With TASK, we obtain for Mg2Ge3O8 in P4_332 a calculated E_g^dir − E_g (TASK) of 0.04 eV.
With TASK, we obtain for ScCuBa2O4 in P4/mmm a calculated E_g^dir − E_g (TASK) of 0.06 eV.